Calculated properties

Within r2SCAN+rVV10, a TiN (001) coating on rock salt-structured SrO (001) is found to have an interfacial separation of 2.45 Å.
an Ir (111) coating on TiO2 (110) (rutile type) was studied in r2SCAN+rVV10, where its interfacial separation equals 1.96 Å.
Within r2SCAN+rVV10, Sb(0001) on NaCl(110) (rock salt structure) is found to have an interfacial separation of 2.98 Å.
a Pt3Sn (111) coating on Sr-ended orthorhombic perovskite-structured SrSnO3 (010) was studied in r2SCAN+rVV10, where its interfacial separation equals 2.66 Å.
a RuAl (110) coating on orthorhombic perovskite-structured LaScO3 (100) was studied in r2SCAN+rVV10, where its interfacial separation equals 1.44 Å.
a Pb (111) coating on orthorhombic perovskite-structured LaScO3 (001) was studied in r2SCAN+rVV10, where its interfacial separation equals 2.56 Å.
Within r2SCAN+rVV10, a Rh (111) coating on fluorite-structured CdF2 (110) is found to have an interfacial separation of 2.26 Å.
a Mo (110) coating on bixbyite-structured Y2O3 (110) was studied in r2SCAN+rVV10, where its interfacial separation equals 2.31 Å.
Within r2SCAN+rVV10, a Sb (0001) coating on rhombohedral perovskite-structured LaAlO3 (10−14) is found to have an interfacial separation of 2.58 Å.
Within r2SCAN+rVV10, RuAl(110) on KCl(110) (rock salt structure) is found to have an interfacial separation of 2.72 Å.
Rh(111) on KCl(110) (rock salt structure) was studied in r2SCAN+rVV10, where its interfacial separation equals 2.64 Å.
Within r2SCAN+rVV10, a Mo (110) coating on orthorhombic perovskite-structured YAlO3 (100) is found to have an interfacial separation of 1.86 Å.
Within r2SCAN+rVV10, Ag(001) on ZrO2(−111) (baddeleyite structure) is found to have an interfacial separation of 1.93 Å.
a Ru (0001) coating on ZrO2 (−111) (baddeleyite type) was studied in r2SCAN+rVV10, where its interfacial separation equals 1.85 Å.
Within r2SCAN+rVV10, a Re (0001) coating on Zr-ended orthorhombic perovskite-structured SrZrO3 (101) is found to have an interfacial separation of 2.20 Å.
a Co (0001) coating on ZrO2 (101) (tetragonal zirconia type) was studied in r2SCAN+rVV10, where its interfacial separation equals 1.75 Å.
an In (101) coating on rhombohedral oxyfluoride-structured YOF (0001) was studied in r2SCAN+rVV10, where its interfacial separation equals 2.91 Å.
Within r2SCAN+rVV10, a Rh (001) coating on Al2O3 (0001) (corundum type) is found to have an interfacial separation of 2.08 Å.
a TiN (001) coating on Sr-ended orthorhombic perovskite-structured SrZrO3 (010) was studied in r2SCAN+rVV10, where its interfacial separation equals 2.31 Å.
Sn(100) on SiO2(0001) (quartz structure) was studied in r2SCAN+rVV10, where its interfacial separation equals 3.45 Å.
Within r2SCAN+rVV10, a Cu3Au (111) coating on rhombohedral oxyfluoride-structured YOF (0001) is found to have an interfacial separation of 2.71 Å.
a TiN (001) coating on Al2O3 (11−20) (corundum type) was studied in r2SCAN+rVV10, where its interfacial separation equals 2.06 Å.
a W (110) coating on rock salt-structured BaO (001) was studied in r2SCAN+rVV10, where its interfacial separation equals 2.38 Å.
Within r2SCAN+rVV10, Cr(110) on BaF2(111) (fluorite structure) is found to have an interfacial separation of 1.88 Å.